Calculated properties

Co3Si (space group P63/mmc), ε_[1-100] = -3%, uniaxial by r2SCAN+rVV10 -> volume 10 Å³ per atom
KNbO3 (space group P4mm), applied [110]–[001] shear of +3.6% by evGW@r2SCAN -> theoretical smallest direct gap 5.166 eV
Fe4AuGeC2 (space group P-6m2) by PBEsol -> magnetic moment 0.6 μB per atom
Sc4RhCo2Hg (space group R-3m), biaxial ε∥ = +1.2%, (0001) plane by PBEsol -> volume 17 Å³ per atom
CoGeSi (space group P63/mmc) by SCAN -> theoretical band gap 0.0 eV
AuCuIn2Bi4 (space group P3m1) by PET-MAD-S 1.6 (machine-learned potential) -> bulk modulus 60 GPa
Cu7Cd (space group Fm-3m) by SevenNet-0 (machine-learned potential) -> lowest optical phonon at the zone centre (negative if imaginary) 65.87 cm⁻¹
Hf2SnS5Se (space group P3m1), biaxial ε∥ = +3%, (0001) plane by HSE06+D3 -> electron effective mass 0.57 electron masses